First-principles data

We ran PBE0-D3(BJ)/SMD//B3LYP-D4 on Si–O bond cleavage in Si(OH)2F-OSi(OH)3 (a cluster model of SiO2) by F⁻ in aqueous solution (microsolvated by 2 extra waters, 1 mol/L etchant, associative route) (remark: this method missed its lab check; the change with temperature is unreliable) and found that its per-bond log10 TST rate (rate in s⁻¹) for 1 M etchant at T = 80 °C is 3.4.
When the aqueous oxidation of the Si-Si bond of SiH(OSiH3)(SiH3)-SiH3 (a cluster model of silicon's native oxide) by peracetic acid with HF (microsolvated by 3 additional waters, 1 M etchant with its components preassociated, oxidation via a stepwise route) is calculated with PBE0-D3(BJ)/SMD//B3LYP-D4 (remark: this method missed its lab check; the change with temperature is unreliable), the log₁₀(k_TST/s⁻¹) per bond (80 °C, [preassociated etchant] = 1 M) is -1.0.
When Mo-O bond breaking by acid hydrolysis (H3O⁺, aqueous) in the MoO2(OH)-OMoO2OH cluster model of MoO3 (microsolvated by 6 additional H2O, c(etchant) = 1 mol/L, bond hydrolysis) is calculated with r²SCAN-D4/SMD//B3LYP-D4 (remark: this method missed its lab check; the change with temperature is unreliable; the metal has fewer neighbors than in many solids, so may react far more easily than its film; the metal may hold too few waters; ωB97M-V's barriers on metals are below measured ones; forms with a further bridge, which can be much lower, were left out), the per-bond log10 TST rate (rate in s⁻¹) for 1 M etchant at T = 80 °C is 7.1 and the per-bond log10 TST rate (rate in s⁻¹) for 1 M etchant at T = 160 °C is 6.2.
When the cleavage of the Cd–S bond by HF in water for the Cd(OH)(H2O)2-SH cluster model of CdS (3 additional explicit H₂O, etchant at 1 mol L⁻¹, path starting with binding of the new group at the metal center) is calculated with r²SCAN-D4/SMD//B3LYP-D4 (remark: this method missed its lab check; the change with temperature is unreliable; the metal has fewer neighbors than in many solids, so may react far more easily than its film; the metal may hold too few waters; ωB97M-V's barriers on metals are below measured ones), the per-bond log10 TST rate (rate in s⁻¹) for 1 M etchant at T = 80 °C is 3.8.
When Si–Si bond cleavage in the SiGe cluster model SiF3-Si(SiH3)(GeH3)2 by HF2⁻ in aqueous solution (microsolvated by 3 extra waters, 1 mol/L etchant, associative route) is calculated with LC-ωPBE-D3(BJ)/SMD//B3LYP-D4 (remark: this method missed its lab check; the change with temperature is unreliable; a lower path may exist), the per-bond log10 TST rate (rate in s⁻¹) for 1 M etchant at T = 80 °C is 4.0.
When water attack on the SiN_x model cluster SiF3-NHSi(NH2)3 in the aqueous phase with rupture of the Si–N bond (associative pathway in pure water, 3 extra explicit H2O) is calculated with LC-ωPBE-D3(BJ)/SMD//B3LYP-D4 (remark: this method missed its lab check; the change with temperature is unreliable; ωB97M-V's Si-N barriers are far below those from measured etch rates), the common logarithm of the transition-state theory (TST) rate per bond per second in pure water at 80 °C is 4.8 and the common logarithm of the transition-state theory (TST) rate per bond per second in pure water at 160 °C is 6.1.
When Ta-O bond breaking by acid hydrolysis (H3O⁺, aqueous) in the TaO(OH)2-OTaO(OH)2 cluster model of Ta2O5 (microsolvated by 6 additional H2O, c(etchant) = 1 mol/L, bond hydrolysis) is calculated with ωB97M-V/C-PCM//B3LYP-D4 (remark: this method missed its lab check; the change with temperature is unreliable; the metal has fewer neighbors than in many solids, so may react far more easily than its film; the metal may hold too few waters; ωB97M-V's barriers on metals are below measured ones; forms with a further bridge, which can be much lower, were left out), the per-bond log10 TST rate (rate in s⁻¹) for 1 M etchant at T = 80 °C is 0.1 and the per-bond log10 TST rate (rate in s⁻¹) for 1 M etchant at T = 160 °C is 2.5.
We ran r²SCAN-D4/SMD//B3LYP-D4 on the SiF3-SiH2F + HO2⁻ reaction in water (Si–Si bond oxidation, silicon cluster model) (3 extra explicit H2O, [etchant] = 1 M, multistep oxidation pathway) (remark: this method missed its lab check; the change with temperature is unreliable) and found that its per-bond log10 TST rate (rate in s⁻¹) for 1 M etchant at T = 80 °C is 6.8.
We ran PBE0-D3(BJ)/SMD//B3LYP-D4 on the Si–N bond-breaking reaction between HF and Si(OH)3-NHSiH3 (silicon nitride in the cluster approximation) under aqueous conditions (microsolvated by 2 extra waters, 1 mol/L etchant, associative route) (remark: this method missed its lab check; the change with temperature is unreliable; ωB97M-V's Si-N barriers are far below those from measured etch rates) and found that its per-bond log10 TST rate (rate in s⁻¹) for 1 M etchant at T = 80 °C is 2.9.
When Ge–O bond cleavage in Ge(OH)3-OGe(OH)3 (a cluster model of GeO2) by F⁻ in aqueous solution (microsolvated by 2 extra waters, 1 mol/L etchant, associative route) is calculated with PBE0-D3(BJ)/SMD//B3LYP-D4 (remark: this method missed its lab check; the change with temperature is unreliable), the per-bond log10 TST rate (rate in s⁻¹) for 1 M etchant at T = 80 °C is 4.9.
We ran PBE0-D3(BJ)/SMD//B3LYP-D4 on the attack of aqueous F⁻, accompanied by NH4⁺, on SiCN (modeled by the Si(CH3)(OH)2-NHSiH3 cluster) with rupture of the Si–N bond (associative reaction path, 1 M etchant as a preformed complex, 3 added explicit waters) (remark: this method missed its lab check; the change with temperature is unreliable; ωB97M-V's Si-N barriers are far below those from measured etch rates) and found that its log₁₀(k_TST/s⁻¹) per bond (80 °C, [preassociated etchant] = 1 M) is 2.1.
We ran ωB97M-V/C-PCM//B3LYP-D4 on silicon–carbon bond rupture by OH⁻ together with N(CH3)4⁺ in water for the Si(OSiH3)(OH)2–CH3 cluster representing a low-k organosilicate (associative reaction path, 1 M etchant as a preformed complex, 3 added explicit waters) (remark: this method missed its lab check; the change with temperature is unreliable; B3LYP-D4 and ωB97M-V disagree, so the saddle may be misplaced) and found that its log₁₀(k_TST/s⁻¹) per bond (80 °C, [preassociated etchant] = 1 M) is -5.8.
When neutral Ti–O bond hydrolysis in Ti(OH)F2–OTi(OH)3 (TiO2 cluster model) in water (3 extra explicit H2O, pure water, hydrolysis reaction) is calculated with r²SCAN-D4/SMD//B3LYP-D4 (remark: this method missed its lab check; the change with temperature is unreliable; the metal has fewer neighbors than in many solids, so may react far more easily than its film; the metal may hold too few waters; ωB97M-V's barriers on metals are below measured ones; forms with a further bridge, which can be much lower, were left out), the common logarithm of the transition-state theory (TST) rate per bond per second in pure water at 80 °C is 6.2 and the common logarithm of the transition-state theory (TST) rate per bond per second in pure water at 160 °C is 7.2.
We ran ωB97M-V/C-PCM//B3LYP-D4 on aqueous-phase H2F3⁻ attack cleaving the Si–O linkage of a Si(OH)3-OB(OH)2 cluster representing borosilicate glass (microsolvated by 3 extra waters, 1 mol/L etchant, associative route) (remark: this method missed its lab check; the change with temperature is unreliable) and found that its per-bond log10 TST rate (rate in s⁻¹) for 1 M etchant at T = 80 °C is 5.1.
When aqueous-phase Ge–O bond scission in the cluster model Ge(GeH3)2(OH)–OGeH3 of native GeOx, etchant HF2⁻ (microsolvated by 3 extra waters, 1 mol/L etchant, associative route) is calculated with LC-ωPBE-D3(BJ)/SMD//B3LYP-D4 (remark: this method missed its lab check; the change with temperature is unreliable), the per-bond log10 TST rate (rate in s⁻¹) for 1 M etchant at T = 80 °C is 4.7.
When the aqueous cleavage of the Si-Ge bond of SiH3-GeH3 (a cluster model of SiGe) by water (helped by NH3) (3 further explicit waters, etchant at 1 mol/L, direct path with no adduct) is calculated with LC-ωPBE-D3(BJ)/SMD//B3LYP-D4 (remark: this method missed its lab check; the change with temperature is unreliable; ωB97M-V's barriers for Ge and SiGe are far above those from measured etch rates), the per-bond log10 TST rate (rate in s⁻¹) for 1 M etchant at T = 80 °C is 0.7.
We ran r²SCAN-D4/SMD//B3LYP-D4 on the Si-N bond-breaking reaction in wet etching of silicon nitride by aqueous F⁻ (cluster model Si(OH)3-NHSi(NH2)3) (microsolvated by 3 extra waters, 1 mol/L etchant, associative route) (remark: this method missed its lab check; the change with temperature is unreliable; ωB97M-V's Si-N barriers are far below those from measured etch rates) and found that its per-bond log10 TST rate (rate in s⁻¹) for 1 M etchant at T = 80 °C is 2.3.
We ran ωB97M-V/C-PCM//B3LYP-D4 on the attack of aqueous OH⁻ that breaks the Si–Si bond of the Si cluster model SiH3-SiH3 (microsolvated by 2 extra waters, 1 mol/L etchant, associative route) (remark: this method missed its lab check; the change with temperature is unreliable) and found that its per-bond log10 TST rate (rate in s⁻¹) for 1 M etchant at T = 80 °C is 6.7.
We ran ωB97M-V/C-PCM//B3LYP-D4 on Si–O bond cleavage in SiF3-OAl(OH)2(H2O) (aluminum silicate cluster model) by HF in aqueous solution (microsolvated by 3 extra waters, 1 mol/L etchant, associative route) (remark: this method missed its lab check; the change with temperature is unreliable; the metal has fewer neighbors than in many solids, so may react far more easily than its film; the metal may hold too few waters; forms with a further bridge, which can be much lower, were left out) and found that its per-bond log10 TST rate (rate in s⁻¹) for 1 M etchant at T = 80 °C is 6.6.
When Hf–N bond scission by HCl(aq) in the HfF3-NH2 cluster model of an oxidized Hf nitride surface (1 M pre-complexed etchant, +3 explicit H2O, new metal-ligand bond forms first) is calculated with ωB97M-V/C-PCM//B3LYP-D4 (remark: this method missed its lab check; the change with temperature is unreliable; the metal has fewer neighbors than in many solids, so may react far more easily than its film; the metal may hold too few waters; ωB97M-V's barriers on metals are below measured ones), the log₁₀(k_TST/s⁻¹) per bond (80 °C, [preassociated etchant] = 1 M) is 7.0.
When the aqueous cleavage of the Si-C bond of Si(OH)F2-CH2SiH3 (a cluster model of SiC or SiCO) by H3PO4 (3 further explicit waters, etchant at 1 mol/L, associative path) is calculated with LC-ωPBE-D3(BJ)/SMD//B3LYP-D4 (remark: this method missed its lab check; the change with temperature is unreliable), the per-bond log10 TST rate (rate in s⁻¹) for 1 M etchant at T = 80 °C is -12.7 and the per-bond log10 TST rate (rate in s⁻¹) for 1 M etchant at T = 160 °C is -10.1.
We ran ωB97M-V/C-PCM//B3LYP-D4 on the aqueous cleavage of the In-O bond of In(OH)2(H2O)-OSn(OH)3 (a cluster model of an oxide of In, Ga, Zn or Sn, such as IGZO or ITO) by HF with H3O⁺ (1 M pre-complexed etchant, +3 explicit H2O, new metal-ligand bond forms first) (remark: this method missed its lab check; the change with temperature is unreliable; the metal has fewer neighbors than in many solids, so may react far more easily than its film; the metal may hold too few waters; ωB97M-V's barriers on metals are below measured ones; forms with a further bridge, which can be much lower, were left out) and found that its log₁₀(k_TST/s⁻¹) per bond (80 °C, [preassociated etchant] = 1 M) is 6.8.
We ran DLPNO-CCSD(T)/CBS//B3LYP-D4 plus ωB97M-V/SMD solvation on the aqueous Al(OH)2(H2O)-OAl(OH)2(H2O) + H2O2 reaction (Al–O cleaved, etchant O–O bond preserved, Al2O3 cluster model) (3 additional explicit H₂O, etchant at 1 mol L⁻¹, path starting with binding of the new group at the metal center) (remark: this method missed its lab check; the change with temperature is unreliable; the metal has fewer neighbors than in many solids, so may react far more easily than its film; the metal may hold too few waters; ωB97M-V's barriers on metals are below measured ones; forms with a further bridge, which can be much lower, were left out) and found that its per-bond log10 TST rate (rate in s⁻¹) for 1 M etchant at T = 80 °C is 4.1.
When the aqueous cleavage of the Zn-O bond of Zn(OH)(H2O)2-OSn(OH)3 (a cluster model of an oxide of In, Ga, Zn or Sn, such as IGZO or ITO) by oxalic acid (3 additional explicit H₂O, etchant at 1 mol L⁻¹, path starting with binding of the new group at the metal center) is calculated with r²SCAN-D4/SMD//B3LYP-D4 (remark: this method missed its lab check; the change with temperature is unreliable; the metal has fewer neighbors than in many solids, so may react far more easily than its film; the metal may hold too few waters; ωB97M-V's barriers on metals are below measured ones; forms with a further bridge, which can be much lower, were left out), the per-bond log10 TST rate (rate in s⁻¹) for 1 M etchant at T = 80 °C is 11.2.